DFT results

Q: What does rev-vdW-DF2 give for an ordered monolayer of the alcohol C18H38O (R-OH → RO* + ½ H2, R = octadecyl) on Co(0001) (clean surface) (5.44 molecules per nm², 2 per cell) (remark: this kind of calculation missed its lab check; such tilts were far too large)?
A: The mean θ_tilt (tail axis to surface normal) is 21 degrees.

Q: What does rev-vdW-DF2 give for an ordered monolayer of the alcohol C18H38O (R-OH → RO* + H*, R = octadecyl, H* on a surface anion) on bare (10-10) surface of GaN (2.43 molecules per nm², 2 per cell) (remark: this kind of calculation missed its lab check; such tilts were far too large)?
A: The mean θ_tilt (tail axis to surface normal) is 65.5 degrees.

Q: What does rev-vdW-DF2 give for an ordered monolayer of the carboxylic acid C13H26O2 (R-COOH → RCOO* + H*, R = dodecyl, H* on a surface anion) on bare tetragonal SrTiO3(001), TiO2-ended (4.95 molecules per nm², 3 per cell) (remark: this kind of calculation missed its lab check; such tilts were far too large)?
A: The mean θ_tilt (tail axis to surface normal) is 31.3 degrees.

Q: What does rev-vdW-DF2 give for an ordered monolayer of the carboxylic acid C8H8O2 (R-COOH → RCOO* + ½ H2, R = benzyl) on Pt(111) (clean surface) (5 molecules per nm², 2 per cell) (remark: this kind of calculation missed its lab check; such tilts were far too large)?
A: The mean θ_tilt (tail axis to surface normal) is 38.5 degrees.

Q: What does rev-vdW-DF2 give for an ordered monolayer of the phosphonic acid C8H19O3P (R-PO(OH)2 → RPO3H* + H*, R = octyl, H* on a surface anion) on bare rutile SnO2(110) (3.11 molecules per nm², 2 per cell) (remark: this kind of calculation missed its lab check; sensitive to the slab's thickness; such tilts were far too large; a proton has passed between the heads, so the equation gives their average form)?
A: The mean θ_tilt (tail axis to surface normal) is 57 degrees.

Task: estimate the rev-vdW-DF2 result for an ordered monolayer of the thiol C11H25NS (R-SH → RS* + ½ H2, R = 11-aminoundecyl) on Ta(110) (clean surface) (3.72 molecules per nm², 2 per cell) (remark: this kind of calculation missed its lab check; such tilts were far too large).
Answer: mean θ_tilt (tail axis to surface normal) 48.5 degrees

Task: estimate the rev-vdW-DF2 result for an ordered monolayer of the phosphonic acid C11H26NO3P (R-PO(OH)2 → RPO3H* + ½ H2, R = 11-aminoundecyl) on Ir(111) (clean surface) (4.49 molecules per nm², 2 per cell) (remark: this kind of calculation missed its lab check; such tilts were far too large).
Answer: mean θ_tilt (tail axis to surface normal) 36.5 degrees

Q: What does rev-vdW-DF2 give for an ordered monolayer of the phosphonic acid C6H2F5O3P (R-PO(OH)2 → RPO3H* + ½ H2, R = pentafluorophenyl) on bare Mo(110) (3.58 molecules per nm², 2 per cell) (remark: this kind of calculation missed its lab check; such tilts were far too large)?
A: The mean θ_tilt (tail axis to surface normal) is 10 degrees.

Q: What does rev-vdW-DF2 give for an ordered monolayer of the phosphonic acid C6H7O3P (R-PO(OH)2 → RPO3* + H2, R = phenyl) on Al(111) (clean surface) (4.15 molecules per nm², 2 per cell) (remark: this kind of calculation missed its lab check; such tilts were far too large)?
A: The mean θ_tilt (tail axis to surface normal) is 1 degrees.

Task: estimate the rev-vdW-DF2 result for an ordered monolayer of the amine C10H6F17N (R-NH2 → RNH2*, R = 1H,1H,2H,2H-perfluorodecyl) on Cu(110) (clean surface) (3.72 molecules per nm², 2 per cell) (remark: this kind of calculation missed its lab check; such tilts were far too large).
Answer: mean θ_tilt (tail axis to surface normal) 23 degrees

Task: estimate the rev-vdW-DF2 result for an ordered monolayer of the alkyne C8H6 (R-C≡CH → RCC* + ½ H2, R = phenyl) on bare (110) surface of NiAl (4.33 molecules per nm², 2 per cell) (remark: this kind of calculation missed its lab check; such tilts were far too large).
Answer: mean θ_tilt (tail axis to surface normal) 22.5 degrees

Q: What does rev-vdW-DF2 give for an ordered monolayer of C6H6O (R-OH → RO* + H*, R = phenyl, H* on a surface anion) on bare (10-10) surface of AlN (2.59 molecules per nm², 2 per cell) (remark: this kind of calculation missed its lab check; such tilts were far too large)?
A: The mean θ_tilt (tail axis to surface normal) is 64.5 degrees.

Task: estimate the rev-vdW-DF2 result for an ordered monolayer of the phosphonic acid C8H19O3P (R-PO(OH)2 → RPO3H* + ½ H2, R = octyl) on bare Pd(111) (4.36 molecules per nm², 2 per cell) (remark: this kind of calculation missed its lab check; r2SCAN+rVV10's magnetism here may be an artefact; such tilts were far too large).
Answer: mean θ_tilt (tail axis to surface normal) 36 degrees

Task: estimate the rev-vdW-DF2 result for an ordered monolayer of the thiol C4H10S (R-SH → RS* + ½ H2, R = butyl) on Ti(0001) (clean surface) (3.85 molecules per nm², 2 per cell) (remark: this kind of calculation missed its lab check; r2SCAN+rVV10's magnetism here may be an artefact; such tilts were far too large; without spin, though the layer may be magnetic).
Answer: mean θ_tilt (tail axis to surface normal) 59 degrees

Task: estimate the rev-vdW-DF2 result for an ordered monolayer of the alcohol C18H38O (R-OH → RO* + ½ H2, R = octadecyl) on bare (110) surface of RuAl (3.19 molecules per nm², 2 per cell) (remark: this kind of calculation missed its lab check; r2SCAN+rVV10's magnetism here may be an artefact; such tilts were far too large).
Answer: mean θ_tilt (tail axis to surface normal) 56.5 degrees

Q: What does rev-vdW-DF2 give for an ordered monolayer of the carboxylic acid C12H22O2 (R-COOH → RCOO* + ½ H2, R = undec-10-enyl) on bare (100) surface of TiN (3.2 molecules per nm², 2 per cell) (remark: this kind of calculation missed its lab check; such tilts were far too large)?
A: The mean θ_tilt (tail axis to surface normal) is 55 degrees.

Q: What does rev-vdW-DF2 give for an ordered monolayer of the carboxylic acid C13H26O2 (R-COOH → RCOO* + H*, R = dodecyl, H* on a surface anion) on uncoated beta-Ga2O3(010) (4.37 molecules per nm², 3 per cell) (remark: this kind of calculation missed its lab check; such tilts were far too large)?
A: The mean θ_tilt (tail axis to surface normal) is 38.7 degrees.

Q: What does rev-vdW-DF2 give for an ordered monolayer of the thiol C6H6S (R-SH → RS* + ½ H2, R = phenyl) on Ni(111) (clean surface) (4.81 molecules per nm², 2 per cell) (remark: this kind of calculation missed its lab check; such tilts were far too large)?
A: The mean θ_tilt (tail axis to surface normal) is 26 degrees.

Q: What does rev-vdW-DF2 give for an ordered monolayer of the amine C12H27N (R-NH2 → RNH2*, R = dodecyl) on bare ZrN(100) (3.82 molecules per nm², 2 per cell) (remark: this kind of calculation missed its lab check; such tilts were far too large)?
A: The mean θ_tilt (tail axis to surface normal) is 49 degrees.

Q: What does rev-vdW-DF2 give for an ordered monolayer of the phosphonic acid C12H11O3P (R-PO(OH)2 → RPO3H* + ½ H2, R = biphenyl-4-yl) on Au(111) (clean surface) (3.92 molecules per nm², 2 per cell) (remark: this kind of calculation missed its lab check; such tilts were far too large; without the herringbone reconstruction)?
A: The mean θ_tilt (tail axis to surface normal) is 33 degrees.

Q: What does rev-vdW-DF2 give for an ordered monolayer of the sulfonic acid C10H5F17O3S (R-SO3H → RSO3* + H*, R = 1H,1H,2H,2H-perfluorodecyl, H* on a surface anion) on bare wurtzite ZnO(10-10) (2.39 molecules per nm², 2 per cell) (remark: this kind of calculation missed its lab check; such tilts were far too large)?
A: The mean θ_tilt (tail axis to surface normal) is 53 degrees.

Task: estimate the rev-vdW-DF2 result for an ordered monolayer of the thiol C10H5F17S (R-SH → RS* + ½ H2, R = 1H,1H,2H,2H-perfluorodecyl) on Nb(110) (clean surface) (3.72 molecules per nm², 2 per cell) (remark: this kind of calculation missed its lab check; such tilts were far too large).
Answer: mean θ_tilt (tail axis to surface normal) 28.5 degrees